Calculated properties

formula & case & functional & remark & result \\
\hline
bare RuAl(110) & N atom (bonded to N and O) of intact adsorbed N2O, coverage 1.00 per nm² & RPBE ΔSCF on r²SCAN+rVV10 geometries & its lab check passed, but had no case like this; at best metastable, as a reacted form is lower & N 1s BE (vs. EF, one-point calibration to experiment) 399.18 eV \\
the reaction Co(CH3C(O)CHC(CH2)O)* → Co* + CH3C(O)CHC(CH2)O* on Al/Co-terminated CoAl(110) & - & harmonic transition-state theory on RPBE//rev-vdW-DF2 & the saddle has no imaginary mode on a rigid slab; the program warned about an electronic state & log10 kf(200 °C) in s⁻¹ 2.0; log10 kf(300 °C) in s⁻¹ 3.7; log10 kf(400 °C) in s⁻¹ 4.9 \\
M-phase (P21/c) Hf0.5Zr0.5O2 (111) film with 5 layers of metal ions and vacuum on both sides & interleaved Hf and Zr planes, top and bottom surfaces each with 5 H2O adsorbed per 49 Å² cell & r²SCAN+rVV10 & this method missed its lab check & E_surf (mean of both faces, relative to the crystal and free H2O at 0 K) -0.44 J m⁻²; adsorption energy per H2O relative to the bare film (negative if favorable) -1.274 eV \\
Ga-doped wurtzite Al0.83Sc0.17N with Ga on 50% of cation sites & cell and ions relaxed to zero stress, single Ga24Al16Sc8N48 SQS cell & DFT (PBEsol) & the same calculation in r2SCAN+rVV10 missed its lab check & in-plane optical dielectric constant (perpendicular to c) 5.60; electronic contribution-only relative permittivity ε∞,33, 3 ∥ c 5.80 \\
Br in place of one Ir atom 3.5 Å below the Si-terminated IrSi(011) surface & axes b < a < c & r²SCAN+rVV10 on rescaled rev-vdW-DF2 geometries & the same calculation in rev-vdW-DF2 missed its lab check on pure metals; a whole plane shifted sideways, so it may depend on the slab's size; metastable, as a structure with a displaced host atom lies lower & energy to replace one iridium atom with bromine, referred to gaseous HBr less half a molecule of H2 and to solid iridium 4.45 eV \\
V_O + S near the interface of a-Al2O3 on a-InGaZnO4 & 0.7 Å from interface 2 on the amorphous InGaZnO4 side & HSE06 hybrid DFT & one site in one model & net spin magnetic moment in charge state +3 1 μ_B; shortest interatomic distance from the S atom to a bonded neighbour, O, charge state +3 1.596 Å; IAO atomic charge of S for the defect in charge state +3 0.47 e; maximum on-site spin moment from Hirshfeld partitioning, on S, charge state +3 0.58 μ_B \\
oxidation of SiH2(SiH3)-SiH3 (a cluster analogue of silicon) at its Si-Si linkage by H2O2 plus NH3 in aqueous media & 3 more explicit waters, c(etchant) = 1 mol/L, etchant preassembled, oxidation in multiple steps & PBE0-D3(BJ)/SMD//B3LYP-D4 & this method missed its lab check; the change with temperature is unreliable & log10 of the reaction rate per bond in 1/s from the Eyring equation at 80 °C with the preassociated etchant complex at 1 M -0.3 \\
abstraction reaction NiCl2 + H → NiCl + HCl in the gas phase & - & transition-state theory with Eckart tunneling on CCSD(T)//ωB97X-D3(BJ) & not checked against measurements; in ωB97M-V at 300 °C it's limited by collisions, so only an upper bound; overstated, as the saddle lies below the reactants; its basis overbinds saddles with such heavy atoms, so the barrier is probably too low & log10 k at 100 °C (high-pressure limit, k in cm³ molecule⁻¹ s⁻¹) -8.7; log10 k at 200 °C (high-pressure limit, k in cm³ molecule⁻¹ s⁻¹) -8.6; log10 k at 300 °C (high-pressure limit, k in cm³ molecule⁻¹ s⁻¹) -8.6; log10 k at 400 °C (high-pressure limit, k in cm³ molecule⁻¹ s⁻¹) -8.5 \\
the reaction SiOCH(CH2N(CH3)2)(CH3)* → dmap* + Si* on Si-terminated NiSi2(111) & dmap: 1-dimethylamino-2-propoxide & r²SCAN+rVV10//rev-vdW-DF2 & the same calculation in rev-vdW-DF2 missed its lab check; no saddle was found on the path & barrier along the proposed path, relative to the adsorbed reactant 0.12 eV \\
electron-impact ion-pair formation from gas-phase V(O)H3 giving rearranged V(O)H2⁺ and H⁻ & - & B2GP-PLYP-D3(BJ)//ωB97X-D3(BJ) & not checked against measurements & thermochemical onset at 0 K 9.17 eV \\
one Cu atom adsorbed on Mo(110) containing 25 at.% Cu in the topmost layer & - & transition-state theory on RPBE with r²SCAN+rVV10's prefactor & not checked against measurements; the added element's arrangement is assumed & k_hop per path along the easiest direction (T = 25 °C) 2.8e+06 s⁻¹; k_hop per path along the easiest direction (T = 100 °C) 4.4e+07 s⁻¹; k_hop per path along the easiest direction (T = 250 °C) 1e+09 s⁻¹; k_hop per path along the easiest direction (T = 400 °C) 6e+09 s⁻¹ \\
(2×2) oxygen-covered Ru(0001) surface (¼ ML in threefold hcp sites) & reaction aniline → C6H7N* (in which its C bonds to the surface's O), cell footprint 1.01 nm² & rev-vdW-DF2//r²SCAN+rVV10 & not checked against measurements & reaction energy from the separated reactants to the adsorbed products, with the surface annealed -1.53 eV \\
hydroxylated m-HfO2(-111) with 2.3 terminal and 2.3 bridging OH/nm² & etch step *Hf + *OH + HF(g) + NH3(g) → *Hf-F + H2O(g) + NH3(g) (HF turning OH into H2O, with NH3 as the proton's relay), simulation cell with a 1.31 nm² cross-section parallel to the surface & RPBE//r²SCAN+rVV10 & not checked against measurements & total adsorption energy of both molecules before reaction, negative if bound -1.05 eV; reaction energy from the separated reactants to the separated products -0.70 eV; E(adsorbed products) − E(separated reactants) -1.60 eV; desorption energy (E_des) of both product molecules 0.89 eV \\
amorphous mixed oxide of indium, gallium and zinc in the atomic proportions 4:1:1 & In atom (neighbours O at 2.17, 2.21, 2.24, 2.25 and 2.26 Å; H at 1.85 Å; nearest metal Ga at 3.20 Å; 1.85 Å from the defect) at an O vacancy holding one H (charge -1; as H on metal; the missing O was bonded to 4 In; nearest metals Ga at 1.7 Å, In at 1.7 Å, In at 1.8 Å, In at 3.2 Å and Zn at 3.6 Å) & LAK ΔSCF on r²SCAN geometries & not checked against measurements; a learned potential made the glass; it may ionize in a larger cell; metals trap two of the electrons, and in HSE06 such forms are almost never as stable as charge +1; without the cell's charged background, about 0.2 eV higher per unit of positive charge & indium 3d core-level binding energy minus its mean value in the film without defects -0.06 eV \\
clean (100) surface of TiN & MoOCl4 adsorbed on a full inhibitor layer of aniline (bound by aniline → C6H6N* + ½ H2; 4.5 per nm²), less one molecule per cell,, cell footprint 1.78 nm² & transition-state theory on optB88-vdW//r²SCAN+rVV10 & not checked against measurements; with estimated vibrations & kB T² d ln k_des/dT for molecular desorption at 400 °C 3.81 eV; log10 of the first-order rate constant for molecular desorption in s⁻¹ at 250 °C -17.8; log10 of the first-order rate constant for molecular desorption in s⁻¹ at 400 °C -9.6; log10 of the first-order rate constant for molecular desorption in s⁻¹ at 550 °C -4.4 \\
4H-silicon carbide & molybdenum at an interstitial site (Mo_i), lowest formation energy configuration for each q & r2SCAN meta-GGA & the spin is unsure; not checked against measurements & relaxation volume of the defect with charge +2, electron chemical potential at the VBM 15.2 Å3; relaxation volume at charge +2, Fermi level at the bottom of the conduction band 15.9 Å3; strain derivative of the defect formation energy, dE_f/dε, for biaxial tension in the (001) plane, q = +2, EF at the VBM -539 meV/%; strain derivative of the defect formation energy for uniaxial stress along [100] (tensile strain positive), charge state +2, EF at the VBM, minimum over defect orientations -242 meV/%; maximum strain derivative of the defect formation energy over orientations, uniaxial tension along [100], charge state +2, Fermi level at the VBM -202 meV/% \\